Calculations on a C atom (bonded to 3 H and C) of intact adsorbed HexSH on monoclinic ZrO2(-111) hydroxylated to 4.5 bridged OH groups/nm² (adsorbate coverage of 0.75 per nm²) with r2SCAN on r2SCAN+rVV10 geometries (remark: at best metastable, as a reacted form is lower) yield a Bader charge of C (ground state) of -0.01 e, a Bader charge of C (with the core hole, counting its charge) of -1.14 e and an adsorbate's gain of Bader electrons with the core hole (which overstates the charge transfer) of 0.08.
With r2SCAN on r2SCAN+rVV10 geometries, we obtain for a C atom (bonded to 3 H and C; one of 2 alike) of intact adsorbed AlMe2(OiPr) on clean anatase TiO2(101) (adsorbate coverage of 0.86 per nm²) a Bader charge of C (ground state) of -0.01 e, a Bader charge of C (with the core hole, counting its charge) of -1.11 e, an adsorbate's gain of Bader electrons with the core hole (which overstates the charge transfer) of 0.13 and a range of the initial-state C 1s shifts over the like atoms (highest less lowest) of 0.20 eV.